DFT results

compound  case  method  result  lab value
alpha-HfBaP₂O₈  point defect As(O) (site 3 of 3), 1/32 substitution  r2SCAN+rVV10  net spin magnetization integrated over the cell 1 Bohr magnetons; maximum local spin moment 0.358 Bohr magnetons  -
chalcopyrite cadmium germanium arsenide  point defect Mg(Ge), doped with 25% magnesium  HSE06  computed largest spacing between adjacent energy levels near the Fermi level 0.380 eV; computed occupied-unoccupied gap 0.000 eV  undoped CdGeAs2 (I-42d): band gap 0.53 eV